Calculated properties

Crystal	Symmetry	System	Functional	Remark	Result
tetragonal Ru₂ZnSi₂	P4/mbm	-	r2SCAN	-	ΔEf -0.43 eV per atom
hexagonal HfTa₆Sn₆	P6/mmm	Sn-119 Moessbauer spectrometry	r2SCAN	-	mean isomer shift δ with respect to CaSnO₃ or SnO₂ 1.68 mm/s
monoclinic Na₃Fe₂PdO₆	C2/m	-	HSE06	-	theoretical direct band gap 2.71 eV
monoclinic Tl₂CeSnTe₄	P2/m	-	r2SCAN+rVV10	-	bandgap calculated with spin–orbit coupling (SOC) 0.00 eV
monoclinic ZnIn₅Ga	C2/c	-	r2SCAN	-	density of states at the Fermi energy 0.40 per eV per atom
triclinic C₂₈H₂₀CuN₆O₈S₂	P1̄	-	r2SCAN+rVV10	-	occupation n_2p per N atom 3.2; mean energy of the filled nitrogen 2p states measured from the valence band edge -6.20 eV; occupation n_1s per H atom 0.6; mean energy of the filled hydrogen 1s states measured from the valence band edge -6.55 eV; occupation n_3p per S atom 3.8; mean energy of the filled sulfur 3p states measured from the valence band edge -3.56 eV
Li5FeO4	Pbca	-	r2SCAN+U shifted to the HSE06 gap	-	RI (long-wavelength limit) 1.74; optical permittivity ε_opt 3.03; index of refraction at 589 nm 1.77; optical anisotropy Δn in the long-wavelength limit 0.033; birefringence at a wavelength of 589 nm 0.036; νd 30
orthorhombic YbNiSi₂	Cmcm	-	r2SCAN	metallic, and in good metals electrons carry most of the heat	κel at 300 K from the Wiedemann–Franz relation 34 W/m-K; bulk-to-shear modulus ratio 1.78; compressional wave velocity 5.21 km/s; shear wave velocity 2.95 km/s; Debye sound velocity vD 3.28 km/s; θD 388 K; glass limit of κ_lat 0.97 W/m-K
orthorhombic Sr₂TlN	Cmcm	-	r2SCAN+rVV10	-	volume-normalized absorption cross section of a small nanosphere in water (400–700 nm) 24 μm²/μm³; volume-normalized absorption cross section of a small nanosphere in water (700–1350 nm) 7.7 μm²/μm³
tetragonal Sc₂Ni₃P₄	P4̄m2	-	r2SCAN	metallic, and in good metals electrons carry most of the heat	κel at 300 K from the Wiedemann–Franz relation 25 W/m-K; bulk-to-shear modulus ratio 1.82; compressional wave velocity 7.16 km/s; shear wave velocity 4.03 km/s; Debye sound velocity vD 4.48 km/s; θD 555 K; glass limit of κ_lat 1.5 W/m-K
Mn2FeIr9	P4/mmm	-	r2SCAN	-	ωp 4.36 eV; root mean square (RMS) electron velocity on the Fermi surface 3.42 ×10⁵ m/s; interconnect figure of merit ρλ 10.2 ×10⁻¹⁶ Ω m²; smallest principal plasma frequency 3.31 eV; largest principal value of ωp 4.80 eV; ρ × λ (best axis) 8.44 ×10⁻¹⁶ Ω m²
orthorhombic Ba₂ZnSbS₅	Cmc2₁	-	r2SCAN+rVV10	-	electric field gradient (EFG) Vzz at zinc nuclei 7.25 ×10²¹ V/m²; EFG asymmetry parameter η at the Zn site 0.37; magnitude of the Zn quadrupole coupling constant 21.4 MHz; highest NQR transition frequency for Zn 6.25 MHz; electric field gradient (EFG) Vzz at antimony nuclei -10.1 ×10²¹ V/m²; EFG asymmetry parameter η at the Sb site 0.16
CsMgH3	R-3m	-	r2SCAN	-	average Cs Bader charge 0.77 e; average Mg Bader charge 1.66 e; average H Bader charge -0.81 e
tetragonal GaCrMoO₆	P4₂nm	-	r2SCAN+U	-	magnitude of the Cr quadrupole coupling constant 1.31 MHz; highest NQR transition frequency for Cr 0.658 MHz; electric field gradient (EFG) Vzz at molybdenum nuclei -3.33 ×10²¹ V/m²; EFG asymmetry parameter η at the Mo site 0.93; magnitude of the Mo quadrupole coupling constant 1.77 MHz; highest NQR transition frequency for Mo 0.473 MHz
monoclinic RaSrSiS₄	P2₁/m	-	r2SCAN+rVV10	-	occupation n_3p per Si atom 2.3; occupation n_3p per S atom 5.1; mean energy of the filled sulfur 3p states measured from the valence band edge -1.70 eV
ZrTiCSe	P63mc	-	r2SCAN	-	real part ε1 of the complex permittivity for 633 nm light 0.90; dielectric loss factor ε″ at 633 nm wavelength 10